DFT results

PBE0-D3(BJ) on r2SCAN+rVV10 geometries predicts that the reaction Si-N + NH3 → Si-NH2 + H-N of one molecule with one Si-N bond in hydrogenated amorphous silicon carbonitride (SiCN:H) with 39% H (modelled as Si36N22C28H54) (at one 1.72 Å bond picked as typical, with the attacked Si bonded to 3 N and 1 C, and the leaving N to 1 H and 2 Si at angles of 118° and 128° to the bond) (remark: not checked against measurements; the glass is a bond-switching model) has a pre-reactive complex energy relative to the separated reactants (free molecule and empty glass) of 0.27 eV. one-shot HSE06 on r2SCAN+rVV10 orbitals and geometries predicts that free-standing SnO2 in the rutile structure (P42/mnm, (101) slab, thickness = 6 cation layers) (ε_xx = ε_yy = -2%, clean slab) (remark: this method missed its lab check; the k-mesh can miss a band edge) has an ionisation energy from the bulk band edge (mean of both faces) of 8.76 eV. r2SCAN-D4//ωB97X-D3(BJ) gives the gas-phase ion-pair formation e⁻ + Rh(CO)(PMe3) → Rh(CO)⁻ + PMe3⁺ + e⁻ (remark: not checked against measurements) a thermochemical threshold E_th(0 K) of 8.02 eV. rev-vdW-DF2 gives the band of the twist of BH2 bonded to Ge and Si (mixed with the wag of H bonded to B and Si; one mode per cell) at the reacting site after the step B2H6(g) → BH3* + BH3(g) (at the two atoms of one dimer (bare Si and bare Ge)) on H/Si(001)-(2×1) (fully covered apart from the reacting sites) (supercell cross-section 2.4 nm²) (remark: not checked against measurements; the product may have lower forms) an I_IR per cell (E ⊥ surface) of 0.0 km/mol. LC-ωPBE-D3(BJ)/SMD//B3LYP-D4 with no outer waters predicts that aqueous complex formation ([Ni(H2O)6]^2+ + C2F3O2^- = [Ni(C2F3O2)(H2O)5]^+ + H2O) (ligand, in any protonation state: trifluoroacetate) (remark: the same calculation in ωB97M-V/SMD missed its lab check; the method's mean absolute error on like measurements is 8.8 log units) has a log stability constant (log₁₀ K) at 25 °C of 3.5. RPBE//rev-vdW-DF2 predicts that dissociation of surface-bound cyclo[CH2CH2CH2CH2CH] into cyclo[CH2CH2CH2CHCH]* and H* on Al3Ti(110) terminated by Al (remark: not checked against measurements) has a reaction energy at infinite separation of the adsorbed species of 0.41 eV. BEEF-vdW on rescaled rev-vdW-DF2 geometries gives O out-diffusion at the Al/Rh-terminated RhAl(110) surface (O overlayer of areal density 5.3 nm⁻² (4 atoms per cell), most weakly held atom rising from its optimal site 2.15 to 4.3 Å beneath the surface to its optimal site no more than 2.15 Å beneath it, remainder left adsorbed) (remark: not checked against measurements) an overall activation energy (no ZPE) of 0.18 eV. DFT-HSE06 gives Ge on S's site in 2H-MoS2 in P63/mmc a Ge–Mo nearest-neighbour bond length for charge 0 of 2.55 Å, a Δr(Ge) from the lattice site, q = 0 of 0.33 Å, a Ge–Mo nearest-neighbour bond length for charge -1 of 2.52 Å and a Δr(Ge) from the lattice site, q = -1 of 0.19 Å. DFT-r2SCAN gives O_i near the SiO2/Si3N4 interface (amorphous Si3N4 layer, 2.4 Å away from interface 1, bonded to 2 silicon atom(s) when the charge is 0 and 2 when it is -2) (remark: one site in one model; a metastable level in HSE06; the same calculation in HSE06 missed its lab check) a (0/-1) charge transition level above the VBM of amorphous Si3N4 of 1.48 eV and a (-1/-2) charge transition level above the VBM of amorphous Si3N4 of 0.93 eV. DFT-r2SCAN gives Os on C's site in C in Fd-3m (in its lowest form at each charge) an isotropic elastic dipole in charge state 0 (positive for lattice expansion) of 39.6 eV. harmonic transition-state theory on r2SCAN+rVV10//rev-vdW-DF2 predicts that the bond-breaking step COOH* → CO2* + H* on oxygen-precovered ruthenium (0001), 11.8 O nm⁻² (cell cross-section 1.02 nm^2) (remark: the same calculation in rev-vdW-DF2 missed its lab check on clean surfaces' barriers) has a log10 of the forward rate coefficient in s⁻¹ at 200 °C of -1.8, a log10 of the forward rate coefficient in s⁻¹ at 300 °C of 0.8, a log10 of the forward rate coefficient in s⁻¹ at 400 °C of 2.6 and a base-10 logarithm of the per-site reverse rate constant in s⁻¹ at 300 °C and unit coverages of -3.1. r2SCAN+rVV10 gives a C atom (bonded to 2 H, C and Al, and to Mo of the surface) of intact adsorbed AlEt3 on Mo(110), with half a layer of O in threefold hollows (2×1) (coverage 0.89 per nm²) (remark: at best metastable, as a reacted form is lower) a shortest C-H bond distance of 1.10 Å, a C-H bond length (max) of 1.14 Å, a r(C-C) of 1.53 Å, a C–Al bond length of 2.06 Å, a C–Mo bond length to the surface of 2.57 Å and a vertical distance above the highest heavy atom of the adsorbate-free surface of 1.5 Å. ωB97M-V//r2SCAN+rVV10 predicts that AsH3 adsorbed on Si0.5Ge0.5(100)-(2×1):Cl (1 Cl per dimer atom) (simulation cell cross-section 1.22 nm²) (remark: not checked against measurements; one random arrangement of the alloy) has an adsorption energy of the intact molecule, negative when bound of -0.17 eV. r2SCAN ΔSCF on r2SCAN+rVV10 geometries predicts that an O atom (bonded to H and C, and to W of the surface) of intact adsorbed HCOOH on bare W(110) (coverage 0.88 per nm²) (remark: its lab check passed, but had no case like this) has an E_B(O 1s) (E_F = 0, calibrated to one experimental line) of 533.36 eV. HSE06-D3(BJ)//r2SCAN+rVV10 gives the reaction Al* + 3 F* + 2 HCl(g) → Al vacancy + AlFCl2(g) + 2 HF(g) at a top Al atom (originally bonded to 4 F and 2 O) on amorphous form of AlOF (1.39 nm² cell of a rebuilt version of the surface) (remark: r2SCAN+rVV10 missed its lab check on which materials etch; one site of one small amorphous model) an overall reaction energy, normalized per atom removed of 5.59 eV. ωB97M-V//ωB97X-D3(BJ) predicts that the gas-phase dissociation TiF4(AsH3)⁺ (in loosely held pieces) → TiF3(AsH3)⁺ + F (remark: not checked against measurements) has a reaction energy for dissociation at 0 K of 3.38 eV. r2SCAN+rVV10 predicts that a surface O atom (bonded to W of the adsorbate; 2.8 Å above the adsorbate-free surface's top heavy atom) beside reacted WF6 (split into F5OW (with O from the slab, on Hf) and F (on Hf)) on pristine monoclinic HfO2(001) (θ = 0.95 nm⁻²) (remark: the surface is metastable, as it has a lower form; other products may be lower) has a length of the O-W bond to the adsorbed species of 1.68 Å. optB88-vdW//r2SCAN+rVV10 gives the reaction butanal → C4H7O* + H* (by C-H scission) on O-terminated TiN(111) with 1 ML O on the sites of the next N layer and H on 1/3 of the O atoms (simulation cell cross-section 0.93 nm²) (remark: r2SCAN+rVV10 missed its lab check on barriers; a lower path may exist) a surface reaction barrier starting from the adsorbed state of 3.44 eV and an apparent barrier (transition state vs. separated reactants) of 2.59 eV. LAK on r2SCAN geometries predicts that an In atom (bonded to 6 O; 3.42 Å from the defect) at an O vacancy holding one H (charge +1; as H on metal; the missing O was bonded to 3 In and 1 Zn; nearest metals Zn at 1.8 Å, In at 2.1 Å, In at 2.5 Å, In at 2.6 Å and Zn at 3.6 Å) in amorphous In-Ga-Zn oxide (In:Ga:Zn = 3:1:2) (remark: such values missed their lab check, which had only other elements; a learned potential made the glass) has a C_Q(¹¹⁵In) of 122 MHz. ωB97X-V gives the homogeneous gas reaction in which NiCl2 oxidatively adds NH3 to afford NiH(NH2)Cl2 (remark: spin-contaminated; a species has a lower, rearranged form) an internuclear distance R(N-H) of the ruptured bond in the reaction product of 2.39 Å, a N–H Mayer bond order in the product (broken bond) of 0.06, a d(Ni–N) of the new bond in the product of 1.82 Å, a Ni-N Mayer BO (bond formed, product) of 0.94, a d(Ni–H) of the new bond in the product of 1.40 Å and a Ni-H Mayer BO (bond formed, product) of 0.81. HISS gives interstitial hydrogen in amorphous indium gallium zinc oxide (In:Ga:Zn = 2:1:1) (32 electron-trapping sites sampled, Fermi level at the CBM) (remark: a learned potential made the glass) a fraction of sites for which q = +1 is the stable charge state of 94 % and a fraction of sites for which q = -1 is the stable charge state of 6 %. RPBE//rev-vdW-DF2 predicts that cyclo[CH2CH2CH2CH2CH2] adsorbed on Ir(111) (remark: the same calculation in rev-vdW-DF2 missed its lab check) has a chemisorption or physisorption energy (negative if bound) of 0.38 eV and a ΔE_f [CH4(g)/H2(g) reference] of 4.49 eV. ωB97M-V//ωB97X-D3(BJ) predicts that gaseous Bi(vinyl)⁺ (cation of: vinylbismuth) has a multiplicity of the electronic ground state of 2. scalar-relativistic r2SCAN gives an isolated S⁰–Ge⁰ atom pair (lowest-energy electronic state found) a highest occupied one-electron energy level at an internuclear separation of 1.1 Å of -4.64 eV, a highest occupied one-electron energy level at an internuclear separation of 1.2 Å of -5.07 eV, a highest occupied one-electron energy level at an internuclear separation of 1.3 Å of -5.49 eV, a highest occupied one-electron energy level at an internuclear separation of 1.4 Å of -5.87 eV, a highest occupied one-electron energy level at an internuclear separation of 1.5 Å of -6.21 eV and a highest occupied one-electron energy level at an internuclear separation of 1.6 Å of -6.49 eV.